C on P's site in GaAl2P3 (Cc) (site 4a at 0.38 0.25 0.63, in the growth that favours it most) was studied in r2SCAN with HSE06 band edges, where its formation energy (EF = Eg/2) equals 1.17 eV.
The (101) surface plane of ThCr2Si2-type BaRu₂As₂ (I4/mmm, no. 139) (terminated by As over Ru) was studied in DFT-r2SCAN, where its tensile surface stress τ averaged over in-plane directions equals 1.0 N/m.
The (102) surface plane of Y₃MgAgAu₂Ga₂ (Amm2, no. 38) (terminated by 2 Au over 2 Y) was studied in DFT-r2SCAN, where its work function Φ equals 3.61 eV.
The (101) surface plane of Mg₄In₂N (I4₁/amd, no. 141) (terminated by In over Mg, In and Mg) was studied in DFT-r2SCAN, where its work function Φ equals 3.97 eV.
Within r2SCAN with HSE06 band edges, the v_H defect in Cs₄Mg₃H₁₀ (Cmce, no. 64) (8f site, fractional coordinates 0, 0.26, 0.35) is found to have an ε(+1/0) − Ev of 2.73 eV, an Ec − ε(+1/0) of 1.54 eV, an ε(0/-1) − Ev of 3.92 eV and an Ec − ε(0/-1) of 0.35 eV.
The v_Cu defect in Cu₂MoSe₄ (P-42m, no. 111) (under the most favorable growth conditions for the defect) was studied in r2SCAN+rVV10 with HSE06 band edges, where its defect formation energy ΔHD,q (q = 0, EF = EV) equals 1.50 eV and its defect formation energy ΔHD,q (q = -1, EF = EV) equals 1.64 eV.
The C_O defect in α-Sr₃(PO₄)₂ (R-3m, no. 166) (6c site (0, 0, 0.33), most favorable growth conditions for this defect) was studied in r2SCAN with HSE06 band edges (remark: further charges may be stable), where its defect formation energy ΔHD,q (q = +4, EF = EV) equals -5.15 eV, its defect formation energy ΔHD,q (q = +3, EF = EV) equals -2.78 eV, its defect formation energy ΔHD,q (q = +2, EF = EV) equals -1.19 eV, its defect formation energy ΔHD,q (q = +1, EF = EV) equals 0.85 eV, its defect formation energy ΔHD,q (q = 0, EF = EV) equals 3.89 eV and its defect formation energy ΔHD,q (q = -1, EF = EV) equals 8.07 eV.
The Sᵢ defect in KSnPS₄ (P2₁/c, no. 14) was studied in r2SCAN with HSE06 band edges (remark: further charges may be stable), where its ε(0/-2) − Ev equals 1.85 eV and its Ec − ε(0/-2) equals 0.71 eV.